{"compound": "amorphous Nb2O5 network", "system": "reaction Nb-O + NH3 → Nb-NH2 + H-O of one molecule with one Nb-O bond, scissile bond of 1.86 Å chosen to give a low-energy product, attacked Nb center 5-fold coordinated by O, departing O 2-fold by Nb with a bond angle of 110°", "method": "r2SCAN on r2SCAN+rVV10 geometries", "remark": "not checked against measurements; a learned potential made the glass; other bonds change too; the search is unsure in glasses with a metal; counted from a lower form of the glass", "relative energy ΔE of the reactant complex (free gas + empty glass = 0) [eV]": -0.62}
{"compound": "amorphous GeS2 network", "system": "reaction S-S + NH3 → S-NH2 + H-S of one molecule with one S-S bond, at one typical 2.06 Å bond, attacked S bonded to 1 S and 1 Ge, leaving S bonded to 1 S and 1 Ge at 94° to the bond", "method": "PBE0-D3(BJ) on r2SCAN+rVV10 geometries", "remark": "not checked against measurements; a learned potential made the glass; other bonds change too; includes a lasting rearrangement of the glass", "relative energy ΔE of the reactant complex (free gas + empty glass = 0) [eV]": -0.23}
{"compound": "a-C:H network whose H atomic fraction is 36% (represented by C96H54)", "system": "reaction C-C + HBr → C-Br + H-C of one molecule with one C-C bond, at a 1.58 Å bond chosen as representative, where the C under attack is bound to 2 H and 2 C and the departing C to 1 H and 3 C, the latter's back bonds at 101°, 106° and 113° to the bond", "method": "PBE0-D3(BJ) on r2SCAN+rVV10 geometries", "remark": "not checked against measurements; the glass is a bond-switching model", "relative energy ΔE of the reactant complex (free gas + empty glass = 0) [eV]": 0.67}
{"compound": "amorphous Zr2Al2O7 network", "system": "reaction Zr-O + NH3 → Zr-NH2 + H-O of one molecule with one Zr-O bond, one site picked for a low TS, d(Zr–O) = 2.17 Å, CN(attacked Zr) = 7 O, CN(leaving O) = 1 Al + 2 Zr, angles to the bond at O = 99°, 138°", "method": "r2SCAN on r2SCAN+rVV10 geometries", "remark": "not checked against measurements; a learned potential made the glass; the search is unsure in glasses with a metal", "relative energy ΔE of the reactant complex (free gas + empty glass = 0) [eV]": 0.10}
{"compound": "amorphous La2Hf2O7 network", "system": "reaction La-O + NH3 → La-NH2 + H-O of one molecule with one La-O bond, at a representative 2.55 Å La–O bond, with the attacked La coordinated by 8 O, and the leaving O by 1 Hf and 3 La at 101°, 111° and 115° to that bond", "method": "r2SCAN on r2SCAN+rVV10 geometries", "remark": "not checked against measurements; a learned potential made the glass; other bonds change too; the search is unsure in glasses with a metal; includes a lasting rearrangement of the glass", "relative energy ΔE of the reactant complex (free gas + empty glass = 0) [eV]": 1.85}
{"compound": "amorphous Si28B6P4O75 (BPSG, 3 B : 2 P : 14 Si)", "system": "reaction Si-O + H2S → Si-SH + H-O of one molecule with one Si-O bond, attack on Si bonded to 4 O, cleaving one typical 1.61 Å bond to O that bridges 2 Si at 150°", "method": "PBE0-D3(BJ) on r2SCAN+rVV10 geometries", "remark": "not checked against measurements; the glass is a bond-switching model", "relative energy ΔE of the reactant complex (free gas + empty glass = 0) [eV]": -0.35}
{"compound": "H-free a-SiO_xC_y with 9 at.% C (cell composition Si42C10O64)", "system": "reaction Si-C + HCl → Si-Cl + H-C of one molecule with one Si-C bond, at one 1.88 Å Si–C bond selected for a low transition-state energy, attacked Si coordinated by 2 O and 2 C, leaving C by 4 Si at 87°, 109° and 139° to that bond", "method": "r2SCAN on r2SCAN+rVV10 geometries", "remark": "not checked against measurements; the glass is a bond-switching model", "relative energy ΔE of the reactant complex (free gas + empty glass = 0) [eV]": -0.19}
{"compound": "amorphous Si2N2O", "system": "reaction Si-N + H2S → Si-SH + H-N of one molecule with one Si-N bond, at one 1.87 Å bond picked for a low transition state and for a low product, with the attacked Si bonded to 1 O and 3 N, and the leaving N to 3 Si at angles of 89° and 153° to the bond", "method": "rev-vdW-DF2 on r2SCAN+rVV10 geometries", "remark": "not checked against measurements; a learned potential made the glass", "relative energy ΔE of the reactant complex (free gas + empty glass = 0) [eV]": 0.46}
{"compound": "amorphous GeSe network", "system": "reaction Ge-Se + H2 → Ge-H + H-Se of one molecule with one Ge-Se bond, for a single 2.48 Å bond selected for its low transition-state energy, attacked Ge coordinated by 2 Se and 2 Ge, leaving Se by 2 Ge, Ge–Se–Ge angle 86°", "method": "r2SCAN on r2SCAN+rVV10 geometries", "remark": "not checked against measurements; a learned potential made the glass", "relative energy ΔE of the reactant complex (free gas + empty glass = 0) [eV]": 0.12}